| compound | symmetry | system | functional | remark | Hf-177 isotropic HFCC [MHz] | ¹⁷⁷Hf anisotropic hyperfine parameter b (A∥ = a + 2b) [MHz] |
|---|---|---|---|---|---|---|
| monoclinic HfO2 | P21/c | Sr on Hf's site next to W on Hf's site, charge -2, spin 1, about C1 symmetry, nucleus: Hf with 7 O at 2.04 to 2.24 Å, 3.53 Å from the atom with the most spin | DD-PBE0 on HSE06 geometries | hardly checked against measurements for such a metal; the isotropic part lacks core polarization | 4.39 | 0.21 |
| HfZrO4 | Pc | Ga on Hf's site next to La on Hf's site, polar orthorhombic phase, Hf and Zr in alternate (001) planes, charge -1, spin 1/2, about C1 symmetry, nucleus: Hf with 7 O at 2.07 to 2.19 Å, 2.13 Å from the atom with the most spin | HSE06 hybrid DFT | this charge is never the stable one; the isotropic part lacks core polarization | -11.9 | -0.37 |